First-principles data

Co2CaSi2N [#139], (100) slab, 3.7 Å thick film
functional: hybrid DFT (HSE06)
magnetic moment: 0.4 μB/atom

Si2GeSn [#24], neutral Va_Sn, 32-atom supercell, elemental reference states
functional: DFT (r2SCAN)
energy of formation: 3.4 eV

Ca6Sn2O [P-3m1], (10-10) surface, 11.9 Å film
functional: HISS
E_vac − E_CBM: 3.2 eV

RbHS [#160]
functional: hybrid DFT (HSE06)
computed largest gap near E_F: 4.264 eV
computed highest occupied to lowest unoccupied eigenvalue gap: 4.264 eV

AgHfGe2 [#129], (100) slab, 5.8 Å thick film
functional: rev-vdW-DF2
work function Φ: 4.6 eV

Be2SrPAs [#107], (100) slab, 3.7 Å thick film
functional: HSE03
remark: doubtful: the cells may differ in a second way, such as a distortion that only some of them made, so their differences needn't come from the stated change
E_vac − E_CBM: 2.9 eV

PbCdSTe [R3m]
functional: AM05
remark: doubtful: the gap is so narrow that the bands may be inverted
effective mass of electrons: 0.18 m_0

CoIr5 [#189], (10-10) slab, 16.1 Å thick film
functional: DFT (r2SCAN)
remark: not the ground state
mean density of states in a window of roughly ±0.2 eV centred on E_F: 1.129 states/eV per atom
spin polarization ratio near the Fermi energy: -1.72 %
maximum site-projected spin moment: 1.985 μB

Zr4CuSe4S4 [F-43m], (001) surface, 15.6 Å film
functional: HSEsol
work function Φ: 4.6 eV

AlIr4Sr2Ge3 [#115], neutral Va_Ir (site 1 of 3), calculated in a cell of 30 atoms
functional: r2SCAN+SOC
mean density of states in a window of roughly ±0.4 eV centred on E_F: 0.471 states/eV per atom

CoTi3S6 [#148]
functional: GFN1-xTB (tight binding)
remark: doubtful: it relaxed to a cell whose proportions differ from the given one's by over 8%
mean density of states in a window of roughly ±0.4 eV centred on E_F: 1.800 states/eV per atom

HfBa2OS3 [#71]
functional: DFT (PBEsol)
ΔH_f: -2.4 eV per atom

CdPb2S3 [#44]
functional: rev-vdW-DF2
effective mass of electrons: 0.23 m_0

Ca2N2S [C2/c], (010) surface, 5.8 Å film
functional: DFT (r2SCAN)
mean nearest-neighbour distance: 1.993 Å
slab thickness d between the centres of the outermost atoms: 4.857 Å
min. internuclear distance: 1.180 Å

WMg3O6 [#14]
functional: DSH
computed largest gap near E_F: 5.897 eV
computed highest occupied to lowest unoccupied eigenvalue gap: 5.897 eV

Na3Fr2Br5 [#12]
functional: hybrid DFT (HSE06)
volume: 37 Å3/atom

Al3ZnTi2 [#194], (10-10) slab, 8.9 Å thick film
functional: hybrid DFT (HSE06)
remark: doubtful: it includes the strain energy of another functional's geometry
surface energy σ: 1.8 J m⁻²

Bi2PbS4 [#166], neutral Pb_Bi, 28-atom supercell, elemental reference states
functional: optB88-vdW
remark: doubtful: it includes the strain energy of another functional's geometry
energy of formation: 0.3 eV

AuPd2Pt [#166], (10-10) slab, 8.0 Å thick film
functional: DFT (PBEsol)
surface energy σ: 1.8 J m⁻²

V5Mo4Rh [P4/mmm]
functional: MACE-MPA-0 (machine-learned potential)
remark: without LO-TO splitting
highest-frequency Γ mode without LO–TO splitting: 308 1/cm

CuH3NCl [#199], Br_Cl, 1-in-8 replacement
functional: hybrid DFT (HSE06)
substitution energy: 0.3 eV

MoSTe [#187], P_S, 1-in-8 replacement
functional: rev-vdW-DF2
remark: doubtful
net spin magnetisation per cell: 0.246 μB
maximum site-projected spin moment: 0.027 μB

B5P2As2Sb [#160]
functional: DFT (r2SCAN)
cell length a: 3.385 Å
lattice constant c: 41.53 Å

W14TaZr [#65], neutral Va_W (site 3 of 6), calculated in a cell of 32 atoms
functional: DFT (PBEsol)
mean density of states in a window of roughly ±0.4 eV centred on E_F: 0.526 states/eV per atom